- acetylacetone (enol) adsorbed on TiN(111), with a full layer of O in the places of the next N, molecular adsorption, coverage 1.08 nm⁻²: r2SCAN+rVV10 (remark: an idealized termination; at best metastable, as a reacted form is lower in r2SCAN+rVV10; a bond of the surface opens) shortest bond from adsorbate O to surface Ti 1.91 Å, shortest O-H···O hydrogen bond length, from the adsorbate's H to the acceptor 1.77 Å, maximum adsorption-induced C–O bond length change 0.041 Å, maximum adsorption-induced O–H bond length change -0.037 Å, largest C-C bond length change upon adsorption -0.033 Å
- O2 adsorbed on the clean C54 TiSi2(001) surface, molecular adsorption, coverage 0.64 nm⁻²: optB88-vdW (remark: the thin slab distorts; the surface is metastable, as it has a lower form; at best metastable, as a reacted form is lower in r2SCAN+rVV10) shortest bond from adsorbate O to surface Ti 1.90 Å
- O2 adsorbed on chlorinated rutile TiO2(110), with 2.6 terminal Cl and 2.6 bridging Cl per nm², coverage 0.87 per nm², intact: r2SCAN+rVV10 shortest bond from adsorbate O to surface Ti 2.76 Å, largest O-O bond length change upon adsorption -0.001 Å